compound, space group, functional, result
Ti₆N₅, "C2/m, No. 12", "r2SCAN, with independent particles", "extinction coefficient k of the film at 193 nm 1.77; index of refraction of the film at 193 nm 2.12; layer thickness d (OD = 3, λ = 193 nm) 59 nm"
CoIn, "P6/mmm, No. 191", "r2SCAN, with independent particles", "extinction coefficient k of the film at 193 nm 2.10; index of refraction of the film at 193 nm 1.21; layer thickness d (OD = 3, λ = 193 nm) 53 nm"
V₅C₂, "C2/c, No. 15", "r2SCAN, with independent particles", extinction coefficient k of the film at 193 nm 2.62; index of refraction of the film at 193 nm 1.88
Ba2SrZn2P4, C2/m, "r2SCAN with the gap of HSE06, with independent particles", extinction coefficient k of the film at 193 nm 2.05; index of refraction of the film at 193 nm 1.60
MnZn₈, "I4/mmm, No. 139", "r2SCAN, with independent particles", "extinction coefficient k of the film at 193 nm 2.01; index of refraction of the film at 193 nm 0.43; layer thickness d (OD = 3, λ = 193 nm) 59 nm"
MgRuSn₄, "I4/mcm, No. 140", "r2SCAN, with independent particles", "extinction coefficient k of the film at 193 nm 2.54; index of refraction of the film at 193 nm 0.81; layer thickness d (OD = 3, λ = 193 nm) 45 nm"
Ti4MoC4N, R-3m, "r2SCAN, with independent particles", "extinction coefficient k of the film at 193 nm 2.24; index of refraction of the film at 193 nm 2.04; layer thickness d (OD = 3, λ = 193 nm) 47 nm"
HfZrCO, "R3m, No. 160", "r2SCAN, with independent particles", "extinction coefficient k of the film at 193 nm 1.38; index of refraction of the film at 193 nm 2.38; layer thickness d (OD = 3, λ = 193 nm) 75 nm"
Ti5Se8, C2/m, "r2SCAN+rVV10, with independent particles", extinction coefficient k of the film at 193 nm 1.72; index of refraction of the film at 193 nm 1.49
In₃Sb₂Te, "Immm, No. 71", "r2SCAN+rVV10, with independent particles", extinction coefficient k of the film at 193 nm 2.03; index of refraction of the film at 193 nm 1.06
LiTiO₂, "Fd3̄m, No. 227", "r2SCAN, with independent particles", "extinction coefficient k of the film at 193 nm 0.52; index of refraction of the film at 193 nm 2.41; layer thickness d (OD = 3, λ = 193 nm) 200 nm"
pyrite-type gold diantimonide, -, "r2SCAN, with independent particles", extinction coefficient k of the film at 193 nm 1.91; index of refraction of the film at 193 nm 0.99
PbSb4S7, P-3m1, "r2SCAN with the gap of HSE06, with independent particles", extinction coefficient k of the film at 193 nm 1.86; index of refraction of the film at 193 nm 1.12
ordered Mg₀.₂₅Cd₀.₅Zn₀.₂₅Te, "I4̄, No. 82", "r2SCAN with the gap of HSE06, with independent particles", extinction coefficient k of the film at 193 nm 2.09; index of refraction of the film at 193 nm 2.05
Ti2VW, Fm-3m, "r2SCAN, with independent particles", "extinction coefficient k of the film at 193 nm 2.35; index of refraction of the film at 193 nm 0.76; layer thickness d (OD = 3, λ = 193 nm) 49 nm"
La₅Bi₂O₁₂, "C2/m, No. 12", "r2SCAN, with independent particles", "extinction coefficient k of the film at 193 nm 1.05; index of refraction of the film at 193 nm 2.37; layer thickness d (OD = 3, λ = 193 nm) 99 nm"
CsCl-type RhIn, -, "r2SCAN, with independent particles", "extinction coefficient k of the film at 193 nm 1.90; index of refraction of the film at 193 nm 2.70; layer thickness d (OD = 3, λ = 193 nm) 54 nm"
Hf4CoN2, Cmcm, "r2SCAN, with independent particles", extinction coefficient k of the film at 193 nm 1.84; index of refraction of the film at 193 nm 2.06
SrIrIn₄, "Pmma, No. 51", "r2SCAN, with independent particles", extinction coefficient k of the film at 193 nm 1.92; index of refraction of the film at 193 nm 0.93
BaZnIn, "C2/m, No. 12", "r2SCAN, with independent particles", extinction coefficient k of the film at 193 nm 1.55; index of refraction of the film at 193 nm 0.66
monticellite (calcium magnesium orthosilicate), "Pnma, No. 62", "r2SCAN with the gap of HSE06, with independent particles", extinction coefficient k of the film at 193 nm 0.00; index of refraction of the film at 193 nm 1.83
MnPtZn₂, "Fm3̄m, No. 225", "r2SCAN, with independent particles", "extinction coefficient k of the film at 193 nm 1.97; index of refraction of the film at 193 nm 1.59; layer thickness d (OD = 3, λ = 193 nm) 55 nm"
CuNiMnO₄, "Imma, No. 74", "r2SCAN+U with the gap of HSE06, with independent particles", extinction coefficient k of the film at 193 nm 1.41; index of refraction of the film at 193 nm 2.01
BSb, F-43m, "r2SCAN with the gap of HSE06, with independent particles", "extinction coefficient k of the film at 193 nm 3.21; index of refraction of the film at 193 nm 2.26; layer thickness d (OD = 3, λ = 193 nm) 32 nm"